First-principles data

crystal; space group; system; theory; remark; result
W₂Ni₃P; #194; -; r2SCAN; -; "G-modulus 150 GPa; Young modulus 385 GPa"
NaF(100) (Fm3̄m)/Cs₂PtC₂(112̄0) (P3̄m1) heterostructure; -; -; r²SCAN+rVV10 with HSE06 band edges; -; "VBM of NaF relative to Cs₂PtC₂ -5.44 eV; CBM of NaF relative to Cs₂PtC₂ 1.88 eV"
P-3m1 MgI2(0001) on P3121 Te(10-10), fit 2; -; -; r²SCAN+rVV10 with HSE06 band edges; -; "VBM of MgI₂ relative to Te -2.09 eV; CBM of MgI₂ relative to Te 1.63 eV"
K(110)/baddeleyite-structured ZrO₂(1̄11) stack; -; -; r²SCAN+rVV10; -; equilibrium interfacial distance d0 1.86 angstrom
yttrium sesquioxide; #167; -; an optimally tuned hybrid (PBE-based, with a spin-orbit correction); -; calculated optimally tuned hybrid-functional separation between the lowest direct gap and the fundamental gap 0.10 eV
amorphous HfO₂ with an Al₃Pt overlayer; -; -; r²SCAN with HSE06 band edges; "a learned potential made the glass; doubtful"; p-SBH 4.40 eV
Fd-3m PrMg2(111) on Pmc21 AlGaN2(010) [wurtzite (10-10)]; -; -; r²SCAN+rVV10; -; "closest atomic contact across the interface 2.65 angstrom; interface dipole potential -0.716 eV"
ScPd₃(100) (Pm3̄m)/NaI(100) (Fm3̄m) interface; -; -; r²SCAN+rVV10; this method failed a lab check: work of separation; work of separation W_sep 0.805 J m-2
BaSb₂O₆(112̄0) (P3̄1m)/Ba₂ZrO₄(001) (I4/mmm) heterostructure; -; -; r²SCAN+rVV10 with HSE06 band edges; -; "VBM of BaSb₂O₆ relative to Ba₂ZrO₄ -1.44 eV; CBM of BaSb₂O₆ relative to Ba₂ZrO₄ -1.19 eV"
amorphous ZrO₂ with an Y₃Pt overlayer; -; -; r2SCAN; a learned potential made the glass; metal work function after separation from the dielectric 3.09 eV
Fe(110) on ZnO(11−20) (wurtzite structure); -; -; r²SCAN+rVV10; -; equilibrium interfacial distance d0 1.45 angstrom
PbF₂(111) (Fm3̄m)/MgI₂(0001) (P3̄m1) interface; -; -; r²SCAN+rVV10; -; "work of separation W_sep 0.290 J m-2; closest atomic contact across the interface 3.57 angstrom; interface dipole potential 0.244 eV"
P-4m2 AlInP2(112) [zincblende (110)] on I41/amd HfSiO4(101); -; -; r²SCAN+rVV10; -; "work of separation W_sep 0.830 J m-2; closest atomic contact across the interface 1.86 angstrom; interface dipole potential 1.21 eV"
Fm-3m ThN(111) on P63/mmc Co(0001); -; -; r²SCAN+rVV10; -; "work of separation W_sep 3.76 J m-2; closest atomic contact across the interface 2.68 angstrom; contact potential -1.37 eV"
P-3m1 MgBr2(0001) on P-3m1 TiS2(0001); -; -; r²SCAN+rVV10 with HSE06 band edges; -; "VBM of MgBr₂ relative to TiS₂ -1.76 eV; CBM of MgBr₂ relative to TiS₂ 3.09 eV"
Mg₂Ge(110) (Fm3̄m)/SiC₂N₄(110) (Pn3̄m) interface, lattice match 2; -; -; r²SCAN+rVV10; -; "closest atomic contact across the interface 2.11 angstrom; interface dipole potential 0.0535 eV"
P63/mmc Mg(0001) on P6/mmm MgB2(10-11), fit 2; -; -; r²SCAN+rVV10; -; "work of separation W_sep 1.60 J m-2; closest atomic contact across the interface 2.31 angstrom; contact potential 0.300 eV"
Sb deposited on BeTe(001); -; -; r2SCAN; -; interfacial energy per unit area (γ_int) 0.706 J m-2
R-3c Al2O3(01-12) on P42/mnm MgTa2O6(101); -; -; r²SCAN+rVV10 with HSE06 band edges; -; "VBM of Al₂O₃ relative to MgTa₂O₆ -1.67 eV; CBM of Al₂O₃ relative to MgTa₂O₆ 2.08 eV"
In0.1875Ga0.8125As0.25Sb0.75/In0.4375Al0.25Ga0.3125As0.1875Sb0.8125 on GaSb(001); -; -; HSE06 with spin–orbit coupling; -; "CBM of In₀.₄₃₇₅Al₀.₂₅Ga₀.₃₁₂₅As₀.₁₈₇₅Sb₀.₈₁₂₅ relative to In₀.₁₈₇₅Ga₀.₈₁₂₅As₀.₂₅Sb₀.₇₅ 0.267 eV; VBM of In₀.₁₈₇₅Ga₀.₈₁₂₅As₀.₂₅Sb₀.₇₅ relative to In₀.₄₃₇₅Al₀.₂₅Ga₀.₃₁₂₅As₀.₁₈₇₅Sb₀.₈₁₂₅ 0.0320 eV; calculated band gap of In₀.₁₈₇₅Ga₀.₈₁₂₅As₀.₂₅Sb₀.₇₅ 0.313 eV; calculated band gap of In₀.₄₃₇₅Al₀.₂₅Ga₀.₃₁₂₅As₀.₁₈₇₅Sb₀.₈₁₂₅ 0.612 eV"
Pt deposited on Si(001); -; -; r2SCAN; -; interfacial energy per unit area (γ_int) -4.23 J m-2
YRe4Si2; P42/mnm; partner: sapphire(0001); a learned potential, on a structure that it relaxed and DFT didn't; -; "work of adhesion to the (0001) sapphire surface by machine-learned force field (MLFF-optimised structure, not DFT-optimised) 2.14 J m-2; W_adh/(2γ_film) on α-Al₂O₃(0001) from an ML potential at its own relaxed geometry without DFT relaxation 0.34"
CaF₂(110) (Fm3̄m)/RbLaO₂(101̄4) (R3̄m) heterostructure, lattice match 3; -; -; r²SCAN+rVV10 with HSE06 band edges; -; "VBM of CaF₂ relative to RbLaO₂ -3.27 eV; CBM of CaF₂ relative to RbLaO₂ 1.48 eV"
Fm-3m TiN(100) on Fm-3m CsF(100), fit 2; -; -; r²SCAN+rVV10 with HSE06 band edges; this method failed a lab check: a barrier's change between two metals on one substrate; "n-SBH 0.655 eV; p-SBH 6.69 eV"